We ran r2SCAN+rVV10 with HSE06 band edges on a film of P6₃mc gallium nitride (101̄0) on R3̄c lanthanum aluminate (0001), coincidence cell 2 and found that its valence-band offset (film minus the substrate) is 1.66 eV and its conduction-band offset (film minus the substrate) is -0.382 eV.